Relaxed structures from a DFT study of interstitial H near the interface of amorphous SiO2 on β-Ga2O3(-201)

They can include metastable forms and reference structures, such as a clean host or a free molecule. Learned potentials proposed many of the starting structures, and made any amorphous part.

A periodic cell (Ga60HO156Si33, charge -1), relaxed in r2SCAN:
250
Lattice="10.5862 0 0 0.3246 10.5813 0 0 0 27.0751" pbc="T T T"
Ga 4.125 6.906 0.329
Ga 7.993 0.655 0.379
Ga 10.278 2.943 0.663
Ga 1.782 4.819 0.7
O 9.794 1.159 0.821
O 3.532 5.234 0.857
O 5.832 7.266 0.939
O 8.04 9.467 0.913
O 8.988 6.599 1.041
O 1.442 3.083 1.127
O 2.061 0.378 1.21
O 3.027 8.079 1.343
O 10.766 8.937 1.256
O 6.938 1.759 1.352
Ga 6.372 8.929 1.426
O 4.109 2.464 1.478
O 9.074 3.952 1.527
O 6.292 4.581 1.48
O 5.121 10.213 1.474
O 0.847 6.043 1.674
Ga 0.167 0.125 2.286
Ga 5.33 1.298 2.296
Ga 7.454 3.332 2.291
Ga 4.569 4.169 2.252
Ga 9.034 8.52 2.285
Ga 2.484 2.165 2.432
Ga 6.586 6.2 2.386
Ga 1.508 7.597 2.427
Ga 3.536 9.678 2.405
Ga 9.707 5.523 2.536
O 7.222 8.069 3.012
O 0.795 1.579 3.313
O 1.713 9.351 3.327
O 9.544 10.111 3.253
O 5.787 2.939 3.446
O 2.994 3.745 3.421
O 5.096 5.756 3.446
O 10.046 7.326 3.412
O 6.402 0.165 3.527
O 3.47 0.798 3.457
O 7.973 5.344 3.46
O 8.566 2.354 3.582
O 4.577 8.622 3.605
O 0.164 4.432 3.713
O 2.367 6.599 3.778
Ga 8.056 0.688 4.147
Ga 10.243 2.741 4.215
Ga 1.867 4.894 4.263
Ga 4.088 6.989 4.32
Ga 6.202 9.186 4.364
Ga 1.567 9.377 5.233
Ga 3.357 0.941 5.305
Ga 5.557 3.116 5.256
Ga 7.809 5.137 5.301
Ga 9.914 7.31 5.279
O 7.283 3.47 5.84
O 3.245 9.807 5.83
H 6.776 10.322 5.777
O 4.957 1.531 5.926
O 9.481 5.631 5.892
O 1.007 7.739 5.859
O 8.256 0.849 5.969
O 5.763 8.5 5.974
O 8.686 8.482 5.98
O 2.211 2.133 6.104
O 10.137 2.85 6.082
O 4.403 4.249 6.116
O 1.666 4.898 6.121
O 3.751 6.928 6.144
O 0.458 10.557 6.076
O 6.643 6.181 6.194
Ga 9.38 10.015 6.988
Ga 6.02 0.402 7.129
Ga 0.685 1.533 7.103
Ga 8.335 2.436 7.06
Ga 2.886 3.629 7.143
Ga 10.511 4.528 7.12
Ga 5.03 5.737 7.149
Ga 2.055 6.625 7.105
Ga 7.161 7.834 7.082
Ga 4.216 8.701 7.117
O 7.583 9.626 8.041
O 9.525 1.218 8.124
O 2.647 8.173 8.122
O 4.843 10.291 8.096
O 6.781 1.829 8.166
O 1.099 3.296 8.194
O 8.934 3.934 8.166
O 3.243 5.356 8.17
O 0.517 6.059 8.158
O 5.393 7.447 8.173
O 8.219 6.805 8.346
O 10.367 8.941 8.262
O 1.692 0.471 8.363
O 3.904 2.562 8.427
O 6.056 4.658 8.403
Ga 9.915 7.262 8.833
Ga 1.478 9.372 8.847
Ga 7.745 5.119 8.901
Ga 3.377 0.881 8.987
Ga 5.591 2.994 8.997
Ga 9.343 1.306 9.943
Ga 7.402 9.782 9.895
Ga 3.118 5.473 10.005
Ga 5.249 7.615 10.003
Ga 0.948 3.386 10.054
O 9.11 10.225 10.43
O 6.964 8.078 10.455
O 0.396 1.745 10.636
O 4.793 5.924 10.555
O 2.617 3.836 10.671
O 9.809 7.281 10.697
O 4.163 8.881 10.705
O 1.294 9.393 10.696
O 5.955 0.324 10.801
O 3.142 1.093 10.81
O 7.649 5.166 10.8
O 2.016 6.727 10.788
O 5.601 3.18 10.862
O 10.349 4.539 10.952
O 8.301 2.257 11.281
Ga 7.973 7.003 11.608
Ga 10.199 9.141 11.6
Ga 0.476 6.148 11.7
Ga 5.747 4.87 11.835
Ga 2.665 8.332 11.75
Ga 1.475 0.657 11.918
Ga 6.408 1.774 11.972
Ga 3.545 2.746 12.031
Ga 8.762 4.105 11.995
Ga 4.644 10.402 11.956
O 8.657 8.6 12.499
O 10.366 0.122 12.665
O 6.375 6.431 12.669
O 2.917 9.958 12.712
O 4.757 1.528 12.81
O 0.697 7.829 12.836
Ga 9.115 1.376 12.917
O 4.204 4.358 12.884
O 1.93 2.257 12.966
O 1.403 5.126 13.037
O 8.972 5.919 12.961
O 3.64 7.252 13.02
O 6.973 3.674 13.19
O 5.686 9.34 13.193
O 7.47 0.714 13.355
O 9.676 3.067 13.369
Ga 7.467 9.479 13.535
Ga 3.091 5.64 13.567
Ga 0.837 3.498 13.746
Ga 5.374 7.602 13.723
Si 8.401 6.56 14.424
Si 0.549 7.863 14.465
O 7.37 7.832 14.555
Si 6.982 3.859 14.838
O 0.863 9.362 14.95
O 1.654 6.847 15.076
O 9.767 7.211 15.054
O 7.793 5.241 15.185
O 4.815 7.228 15.416
O 7.65 2.539 15.531
O 5.497 3.959 15.527
O 0.74 4.159 15.465
O 9.237 0.364 15.629
O 3.135 5.137 15.664
Si 1.497 5.477 15.95
Si 0.474 10.425 16.09
O 1.123 1.14 16.287
Si 8.087 1.252 16.39
O 3.23 2.767 16.438
Si 4.167 4.079 16.414
Si 4.832 8.032 16.767
O 3.887 9.378 16.847
O 6.828 0.354 16.893
O 6.355 8.482 17.167
Si 2.087 2.002 17.291
O 0.94 5.923 17.379
O 0.512 9.547 17.438
O 8.884 1.702 17.717
O 4.459 4.563 17.944
O 4.219 7.142 17.999
Si 6.726 9.802 18.008
O 2.963 1.047 18.235
O 8.087 4.141 18.17
O 1.262 2.96 18.316
Si 3.786 10.111 18.301
Si 10.738 6.272 18.747
O 9.117 6.436 18.68
Si 4.847 5.904 18.807
O 6.451 6.12 18.789
O 5.34 10.151 18.835
Si 8.424 2.724 18.859
Si 0.987 9.202 18.943
O 7.977 9.543 19.019
Si 7.881 5.467 19.082
O 2.577 9.418 19.159
O 0.725 7.657 19.302
O 7.045 2.214 19.554
Si 0.591 3.45 19.719
O 0.494 5.062 19.745
O 10.547 10.106 19.831
O 9.687 2.827 19.858
O 4.296 5.904 20.328
Si 8.996 9.814 20.26
O 7.882 4.988 20.628
O 1.392 3.067 21.044
O 8.111 0.482 21.095
Si 6.937 1.573 21.051
O 5.494 0.889 21.288
O 9.085 8.577 21.303
O 3.307 10.311 21.707
Si 4.386 5.607 21.938
Si 7.295 4.373 22.016
O 3.545 2.33 22.138
O 7.327 2.754 22.078
Si 4.127 0.842 22.156
O 5.728 4.733 22.162
Si 2.329 3.358 22.324
O 3.017 4.82 22.331
O 0.873 8.826 22.52
Si 9.812 8.69 22.76
Si 2.158 9.805 22.809
O 4.516 6.891 22.918
O 8.267 4.949 23.158
O 1.2 0.617 23.291
O 9.266 10.042 23.483
O 9.319 7.374 23.564
O 4.521 0.554 23.693
O 1.464 3.123 23.696
O 3.062 9.199 23.997
Si 8.275 6.246 24.132
O 6.737 6.667 24.243
Si 0.925 1.751 24.389
Si 5.227 7.213 24.381
O 5.533 8.801 24.605
Si 4.391 9.914 24.636
O 9.932 1.623 24.725
Si 8.986 0.276 24.887
O 7.673 0.776 25.647
O 8.735 5.82 25.599
O 4.3 6.724 25.59
O 1.688 1.48 25.801
O 9.89 9.715 25.896
O 4.065 10.485 26.109
O 0.238 7.272 26.283
O 1.769 9.441 26.288
Si 2.248 0.208 26.663
O 0.159 4.681 26.695
Si 0.357 8.82 26.688
Si 9.807 6.077 26.767

A periodic cell (Ga60HO156Si33, charge +1), relaxed in r2SCAN:
250
Lattice="10.5862 0 0 0.3246 10.5813 0 0 0 27.0751" pbc="T T T"
Ga 4.144 6.835 0.293
Ga 8.041 0.588 0.364
Ga 10.301 2.9 0.619
Ga 1.801 4.763 0.679
O 9.826 1.116 0.838
O 3.551 5.17 0.858
O 5.863 7.175 0.914
O 8.082 9.392 0.891
O 9.03 6.569 1.037
O 1.454 3.037 1.145
O 2.105 0.327 1.224
O 10.836 8.856 1.232
Ga 6.413 8.84 1.342
O 3.098 8.002 1.391
O 7.029 1.595 1.506
O 4.149 2.379 1.493
O 9.096 3.895 1.522
O 6.306 4.473 1.468
O 5.18 10.121 1.544
O 0.878 5.974 1.69
Ga 0.26 0.062 2.216
Ga 4.576 4.093 2.229
Ga 9.101 8.388 2.185
Ga 7.484 3.277 2.297
Ga 6.599 6.11 2.342
Ga 5.34 1.218 2.37
Ga 2.507 2.1 2.425
Ga 1.538 7.541 2.411
Ga 3.583 9.596 2.439
Ga 9.736 5.456 2.53
O 7.245 7.994 2.987
O 9.629 10.003 3.175
O 0.837 1.499 3.331
O 1.761 9.303 3.326
O 3.014 3.677 3.425
O 7.975 5.288 3.437
O 5.11 5.667 3.413
O 10.056 7.264 3.417
O 3.542 0.744 3.485
O 5.81 2.854 3.489
O 8.602 2.334 3.614
O 6.409 0.09 3.691
O 0.166 4.378 3.735
O 4.597 8.537 3.708
Ga 8.136 0.616 3.842
O 2.353 6.543 3.797
Ga 10.294 2.679 4.209
Ga 1.874 4.829 4.238
Ga 4.079 6.873 4.277
Ga 6.263 9.015 4.312
Ga 1.527 9.414 5.217
Ga 3.447 0.904 5.328
Ga 5.591 3.067 5.289
Ga 7.766 5.226 5.284
Ga 9.916 7.324 5.28
H 6.999 0.769 5.667
O 7.965 0.778 5.834
O 5.171 1.34 5.927
O 7.286 3.549 5.872
O 9.451 5.65 5.895
O 1.009 7.766 5.856
O 3.199 9.823 5.865
O 0.017 0.024 6.006
O 6.562 6.414 6.011
O 8.69 8.524 5.992
O 2.279 2.11 6.094
O 10.1 2.81 6.078
O 4.431 4.223 6.104
O 1.677 4.902 6.103
O 3.836 7.004 6.119
O 5.984 9.171 6.137
Ga 0.685 1.545 7.069
Ga 8.3 2.51 7.101
Ga 2.878 3.653 7.138
Ga 10.506 4.542 7.106
Ga 5.038 5.772 7.119
Ga 2.058 6.643 7.088
Ga 7.165 7.916 7.116
Ga 4.185 8.745 7.121
Ga 9.381 10.008 7.053
Ga 5.889 0.347 7.423
O 9.42 1.196 8.051
O 3.264 5.388 8.132
O 0.522 6.061 8.135
O 5.426 7.533 8.111
O 2.647 8.167 8.12
O 7.581 9.731 8.091
O 6.747 1.885 8.166
O 1.093 3.293 8.16
O 8.949 3.954 8.191
O 4.699 10.295 8.226
O 1.626 0.472 8.333
O 6.098 4.707 8.317
O 8.232 6.815 8.284
O 10.385 8.924 8.251
O 3.916 2.566 8.377
Ga 9.924 7.252 8.849
Ga 7.763 5.155 8.932
Ga 1.484 9.359 8.877
Ga 3.258 0.966 9.036
Ga 5.567 3.08 9.004
Ga 9.326 1.337 9.928
Ga 0.929 3.422 10.049
Ga 3.105 5.515 9.995
Ga 5.245 7.657 9.983
Ga 7.441 9.795 10.015
O 6.984 8.065 10.389
O 9.169 10.229 10.387
O 4.808 5.945 10.472
O 0.392 1.76 10.57
O 2.62 3.856 10.613
O 9.802 7.296 10.695
O 4.168 8.906 10.711
O 1.304 9.41 10.706
O 5.956 0.367 10.802
O 3.1 1.144 10.835
O 5.599 3.235 10.844
O 7.646 5.195 10.795
O 2 6.762 10.762
O 10.333 4.57 10.931
O 8.296 2.276 11.265
Ga 7.959 7.03 11.628
Ga 10.212 9.159 11.624
Ga 0.476 6.168 11.709
Ga 5.713 4.916 11.835
Ga 2.671 8.355 11.763
Ga 1.463 0.693 11.944
Ga 6.405 1.831 11.987
Ga 8.749 4.127 11.998
Ga 4.641 10.437 11.982
Ga 3.512 2.8 12.056
O 8.611 8.664 12.444
O 6.348 6.479 12.629
O 10.358 0.159 12.653
O 2.917 9.989 12.715
O 4.742 1.577 12.793
O 0.68 7.855 12.836
O 4.172 4.416 12.859
Ga 9.105 1.401 12.958
O 1.897 2.3 12.956
O 1.409 5.142 13.017
O 8.961 5.948 12.956
O 3.638 7.266 13
O 6.959 3.689 13.17
O 5.69 9.368 13.189
O 7.456 0.738 13.344
O 9.666 3.098 13.357
Ga 3.072 5.686 13.636
Ga 7.466 9.506 13.572
Ga 5.363 7.633 13.725
Ga 0.819 3.54 13.768
Si 8.407 6.567 14.441
O 7.376 7.841 14.535
Si 0.552 7.883 14.475
Si 6.971 3.861 14.836
O 0.865 9.381 14.944
O 1.66 6.85 15.054
O 9.771 7.223 15.057
O 7.784 5.245 15.17
O 4.806 7.233 15.402
O 7.643 2.54 15.509
O 5.481 3.967 15.497
O 0.714 4.198 15.47
O 9.242 0.387 15.598
O 3.128 5.147 15.656
Si 1.492 5.498 15.972
Si 0.473 10.441 16.097
O 1.123 1.151 16.292
Si 8.092 1.26 16.386
O 3.214 2.781 16.414
Si 4.164 4.08 16.412
Si 4.834 8.033 16.765
O 3.889 9.377 16.837
O 6.844 0.346 16.88
O 6.363 8.48 17.142
Si 2.097 2.008 17.298
O 0.95 5.961 17.389
O 0.498 9.55 17.434
O 8.902 1.716 17.697
O 4.463 4.563 17.932
O 4.223 7.135 17.988
Si 6.738 9.793 18
O 2.997 1.058 18.219
O 8.095 4.143 18.162
O 1.281 2.968 18.325
Si 3.796 10.116 18.292
O 9.124 6.437 18.684
Si 4.855 5.903 18.803
O 6.457 6.12 18.779
Si 10.743 6.286 18.769
O 5.351 10.138 18.824
Si 8.441 2.727 18.853
Si 0.986 9.215 18.943
O 7.987 9.534 19.011
Si 7.886 5.467 19.078
O 2.576 9.439 19.145
O 0.728 7.672 19.316
O 7.067 2.197 19.541
Si 0.605 3.455 19.73
O 0.513 5.067 19.75
O 10.547 10.118 19.831
O 9.701 2.83 19.854
O 4.301 5.894 20.323
Si 8.999 9.806 20.259
O 7.884 4.982 20.621
Si 6.942 1.564 21.039
O 8.1 0.458 21.108
O 1.397 3.067 21.062
O 5.489 0.896 21.262
O 9.105 8.563 21.3
O 3.317 10.303 21.717
Si 4.394 5.598 21.932
Si 7.3 4.361 22.004
O 7.33 2.743 22.069
Si 4.143 0.835 22.154
O 3.548 2.316 22.175
O 5.737 4.73 22.166
Si 2.34 3.354 22.338
O 3.028 4.815 22.343
O 0.897 8.803 22.532
Si 9.835 8.668 22.751
Si 2.177 9.79 22.813
O 4.529 6.889 22.911
O 8.279 4.932 23.148
O 1.201 0.592 23.313
O 9.297 10.022 23.49
O 9.331 7.362 23.573
O 4.573 0.523 23.683
O 1.481 3.111 23.722
O 3.086 9.2 24.013
Si 8.285 6.227 24.115
O 6.748 6.642 24.26
Si 0.944 1.736 24.397
Si 5.238 7.187 24.37
Si 4.428 9.902 24.633
O 5.547 8.767 24.652
O 9.952 1.616 24.763
Si 9.025 0.252 24.882
O 8.747 5.793 25.592
O 4.3 6.674 25.573
O 7.705 0.728 25.661
O 1.696 1.441 25.825
O 9.96 9.702 25.904
O 4.12 10.484 26.12
O 0.284 7.218 26.266
O 1.851 9.378 26.314
Si 2.297 0.176 26.656
O 0.175 4.634 26.692
Si 9.831 6.04 26.733
Si 0.422 8.769 26.651

A periodic cell (Ga60HO156Si33, charge +1), relaxed in r2SCAN:
250
Lattice="10.5862 0 0 0.3246 10.5813 0 0 0 27.0751" pbc="T T T"
Ga 4.109 6.826 0.292
Ga 7.999 0.596 0.356
Ga 10.277 2.876 0.609
Ga 1.78 4.747 0.663
O 9.786 1.099 0.846
O 3.529 5.159 0.855
O 5.828 7.166 0.911
O 8.047 9.395 0.877
O 8.987 6.526 1.021
O 1.426 3.028 1.14
O 2.071 0.33 1.228
Ga 6.376 8.836 1.299
O 10.766 8.885 1.251
O 6.952 1.629 1.418
O 3.047 7.998 1.378
O 4.122 2.375 1.479
O 6.309 4.476 1.473
O 5.14 10.106 1.53
O 9.081 3.835 1.563
O 0.859 5.957 1.67
Ga 4.569 4.083 2.218
Ga 9.039 8.46 2.226
Ga 0.157 0.074 2.28
Ga 5.322 1.209 2.337
Ga 7.451 3.224 2.299
Ga 6.591 6.106 2.34
Ga 2.48 2.085 2.409
Ga 1.497 7.533 2.398
Ga 3.522 9.608 2.412
Ga 9.71 5.426 2.477
O 7.216 8.003 2.977
O 0.793 1.512 3.338
O 10.072 7.272 3.338
O 1.703 9.304 3.335
O 9.528 10.031 3.275
O 3.004 3.656 3.42
O 5.094 5.674 3.412
O 3.492 0.735 3.464
O 5.793 2.869 3.458
O 7.984 5.337 3.451
O 6.367 0.107 3.65
O 8.54 2.283 3.668
O 0.139 4.39 3.742
O 4.525 8.536 3.687
O 2.313 6.526 3.794
Ga 8.043 0.606 4.16
Ga 10.238 2.687 4.21
Ga 1.868 4.795 4.238
Ga 6.182 9.047 4.238
Ga 4.041 6.866 4.271
Ga 10.091 7.143 5.139
Ga 1.536 9.43 5.23
Ga 3.419 0.933 5.304
Ga 5.593 3.075 5.261
Ga 7.773 5.226 5.288
O 5.104 1.398 5.874
O 7.283 3.555 5.863
O 9.477 5.612 5.894
O 1.051 7.758 5.858
O 3.219 9.835 5.853
O 0.064 0.04 6.067
O 7.908 0.698 6.054
O 2.274 2.147 6.086
O 10.1 2.802 6.092
O 4.442 4.248 6.087
O 1.686 4.912 6.108
O 6.599 6.412 6.057
O 3.864 7.026 6.12
O 8.906 8.363 6.099
O 6.088 9.144 6.076
H 9.459 8.134 6.875
Ga 6.102 0.359 7.117
Ga 0.738 1.579 7.102
Ga 8.296 2.502 7.089
Ga 2.912 3.662 7.137
Ga 10.524 4.528 7.129
Ga 5.053 5.769 7.113
Ga 2.102 6.649 7.101
Ga 4.215 8.796 7.13
Ga 7.128 7.898 7.188
Ga 9.412 10.214 7.165
O 9.504 1.266 8.14
O 3.285 5.404 8.135
O 0.544 6.075 8.137
O 5.431 7.549 8.12
O 2.673 8.193 8.116
O 7.649 9.667 8.075
O 4.869 10.341 8.109
O 6.785 1.874 8.165
O 1.117 3.31 8.175
O 8.956 3.965 8.183
O 10.393 8.909 8.229
O 1.712 0.476 8.334
O 6.108 4.713 8.329
O 8.275 6.819 8.309
O 3.934 2.594 8.385
Ga 7.776 5.152 8.94
Ga 9.969 7.233 8.926
Ga 1.505 9.382 8.869
Ga 3.393 0.927 8.995
Ga 5.605 3.056 8.988
Ga 9.347 1.36 10.004
Ga 3.127 5.528 9.999
Ga 5.261 7.674 9.999
Ga 7.434 9.821 9.97
Ga 0.961 3.433 10.063
O 6.998 8.087 10.395
O 9.171 10.236 10.38
O 4.826 5.962 10.477
O 0.433 1.773 10.593
O 2.644 3.875 10.625
O 9.817 7.304 10.74
O 4.167 8.932 10.68
O 1.298 9.415 10.696
O 5.977 0.378 10.808
O 3.154 1.144 10.803
O 5.626 3.242 10.839
O 7.667 5.209 10.805
O 2.006 6.772 10.757
O 10.357 4.58 10.949
O 8.315 2.295 11.305
Ga 7.966 7.049 11.642
Ga 10.216 9.184 11.638
Ga 0.501 6.175 11.739
Ga 5.741 4.924 11.829
Ga 2.678 8.372 11.752
Ga 1.488 0.715 11.928
Ga 6.427 1.841 11.987
Ga 3.549 2.812 12.039
Ga 8.768 4.143 12.025
Ga 4.655 10.461 11.966
O 8.627 8.676 12.466
O 10.371 0.183 12.65
O 6.359 6.495 12.629
O 2.927 10.005 12.698
O 4.765 1.591 12.797
O 0.698 7.871 12.845
O 1.934 2.312 12.949
O 4.202 4.429 12.858
Ga 9.122 1.411 13.03
O 1.438 5.153 13.033
O 8.972 5.962 12.974
O 3.648 7.282 12.987
O 6.981 3.717 13.181
O 5.695 9.381 13.176
O 7.464 0.752 13.364
O 9.695 3.111 13.382
Ga 3.106 5.697 13.639
Ga 7.467 9.521 13.574
Ga 5.37 7.65 13.72
Ga 0.856 3.543 13.775
Si 8.415 6.59 14.454
Si 0.563 7.903 14.483
O 7.376 7.858 14.541
Si 6.98 3.887 14.845
O 0.874 9.405 14.944
O 1.668 6.872 15.068
O 9.777 7.253 15.065
O 7.791 5.27 15.188
O 4.799 7.247 15.392
O 7.65 2.562 15.512
O 5.489 3.986 15.504
O 0.732 4.208 15.474
O 9.253 0.422 15.582
O 3.139 5.164 15.655
Si 1.502 5.514 15.974
Si 0.479 10.465 16.094
O 1.128 1.174 16.288
Si 8.091 1.275 16.382
O 3.218 2.798 16.417
Si 4.17 4.096 16.416
Si 4.824 8.045 16.757
O 3.88 9.389 16.83
O 6.845 0.351 16.861
O 6.354 8.49 17.131
Si 2.098 2.028 17.301
O 0.951 5.967 17.391
O 0.487 9.577 17.431
O 8.894 1.721 17.7
O 4.461 4.576 17.937
O 4.214 7.147 17.979
Si 6.733 9.803 17.987
O 2.996 1.073 18.218
O 8.074 4.149 18.152
O 1.277 2.981 18.328
Si 3.79 10.129 18.285
O 9.118 6.437 18.679
Si 4.846 5.92 18.804
O 6.448 6.14 18.777
Si 10.739 6.294 18.767
O 5.348 10.151 18.811
Si 8.426 2.737 18.851
Si 0.976 9.231 18.939
O 7.984 9.543 18.994
Si 7.874 5.474 19.07
O 2.568 9.453 19.137
O 0.716 7.688 19.306
O 7.05 2.205 19.534
Si 0.595 3.467 19.731
O 9.688 2.848 19.848
O 0.51 5.08 19.753
O 10.536 10.131 19.83
Si 8.987 9.815 20.25
O 4.285 5.915 20.321
O 7.864 4.982 20.61
Si 6.918 1.569 21.031
O 8.078 0.464 21.096
O 1.382 3.068 21.062
O 5.464 0.903 21.258
O 9.088 8.57 21.287
O 3.293 10.31 21.718
Si 4.372 5.607 21.929
Si 7.277 4.365 21.993
O 7.306 2.747 22.061
Si 4.122 0.836 22.158
O 3.527 2.318 22.192
O 5.714 4.736 22.155
Si 2.319 3.357 22.342
O 3.008 4.819 22.336
O 0.874 8.81 22.524
Si 9.812 8.676 22.741
Si 2.152 9.796 22.814
O 4.505 6.894 22.913
O 8.255 4.941 23.132
O 1.178 0.597 23.317
O 9.272 10.03 23.475
O 9.305 7.371 23.559
O 4.559 0.509 23.68
O 1.453 3.117 23.723
O 3.056 9.2 24.013
Si 8.261 6.234 24.1
O 6.725 6.649 24.254
Si 0.912 1.743 24.398
Si 5.211 7.183 24.376
Si 4.396 9.901 24.639
O 5.51 8.761 24.681
O 9.919 1.619 24.758
Si 8.991 0.254 24.872
O 7.67 0.727 25.647
O 8.732 5.789 25.567
O 4.272 6.654 25.572
O 1.653 1.451 25.832
O 9.917 9.698 25.891
O 4.074 10.493 26.117
O 0.249 7.225 26.287
O 1.802 9.386 26.326
Si 2.253 0.182 26.663
O 10.722 4.617 26.689
Si 9.8 6.031 26.722
Si 0.37 8.781 26.668
